Simulation summary

Cu₅Ir (C2/m) by r²SCAN -> N(EF) 0.53 per eV per atom
As₂O₉Zr₂ (Cmce) by r2SCAN + spin-orbit coupling -> band gap Eg including spin-orbit coupling (r2SCAN) 4.99 eV
Ba₂Cu₅S₆Y (C2/m) by r²SCAN -> elastic stiffness constant C11 83.7 GPa, elastic stiffness constant C12 39.9 GPa, elastic stiffness constant C13 39.8 GPa, elastic stiffness constant C22 134 GPa, elastic stiffness constant C23 35.7 GPa, elastic stiffness constant C33 124 GPa
LaFeCo2 (R-3m) by r²SCAN -> plasma frequency ωp 2.57 eV, root mean square (RMS) electron velocity on the Fermi surface 2.81 ×10⁵ m/s, product of resistivity and mean free path 25.3 ×10⁻¹⁶ Ω m², min. plasma freq. 1.43 eV, largest principal plasma frequency 2.99 eV, ρ × λ (best axis) 20.7 ×10⁻¹⁶ Ω m²
Pt₃Rb (Pmmn) by r²SCAN -> plasma frequency ωp 4.44 eV, root mean square (RMS) electron velocity on the Fermi surface 6.17 ×10⁵ m/s, product of resistivity and mean free path 17.0 ×10⁻¹⁶ Ω m², min. plasma freq. 0.36 eV, largest principal plasma frequency 6.32 eV, ρ × λ (best axis) 8.94 ×10⁻¹⁶ Ω m²
Ag₂Al₂Sr (I4/mmm) by r²SCAN -> reflectivity at 450 nm 63 %, reflectivity at 550 nm 73 %, reflectivity at 633 nm 71 %, reflectivity at 650 nm 71 %
InLa₃Mg₃Pt₂ (P-62m) by r²SCAN -> mean atomic volume 25 A^3/atom
ordered Mg₀.₈Zn₀.₂Pt₃ (P4/mmm) by r²SCAN -> mean Bader charge on magnesium atoms 1.66 e, mean Bader charge on platinum atoms -0.50 e, mean Bader charge on zinc atoms 0.80 e